* orthorhombic titanium tungsten boride TiWB₂ (Amm2, No. 38): HSE06 (remark: doubtful: it includes the strain energy of another functional's geometry) ΔEf -0.87 eV per atom
* c-zirconium(IV) nitride (I-43d, No. 220), Cu_Zr center, 4.17% Cu: HSE06 calculated max. energy gap near EF 0.822 eV, calculated ε(lowest unoccupied) − ε(highest occupied) 0.000 eV; vs experiment: undoped Zr3N4 (cubic (c-Zr3N4), I-43d): band gap 1.6 eV
* Pb4Sn2S3Se3 (P1), Bi substituting for Sn (next to 2 S and 4 Se), 1 in 4: PBEsol a-axis length 4.244 Å, b lattice parameter 7.265 Å, lattice parameter c 11.11 Å, average bond length at the dopant site (6 nearest neighbors) 2.932 Å, per-atom volume change ΔV/V0 0.565 %
* hexagonal hafnium nickel phosphide HfNiP(11-20) surface (P6₃/mmc, No. 194), 3.7 Å film: r2SCAN workfunction 4.16 eV
* W6Mo (C2/m), (110) surface, 8.7 Å film: LDA mean density of states in a window of roughly ±0.2 eV centred on EF 0.809 states/eV per atom
* orthorhombic cesium selenide (Cs₂Se) (Fdd2, No. 43), (010)-oriented surface, 4.8 Å film: LDA E_vac − E_VBM 2.92 eV
* V6RhGa (Pm-3): PBEsol+DMFT largest persistent d-electron local moment in the paramagnet 0.259 Bohr magnetons, maximum equal-time d-shell moment 1.901 Bohr magnetons
* Rb2Na2MgCd3Bi4 (Fmm2): r2SCAN volume per atom 34.2 A^3/atom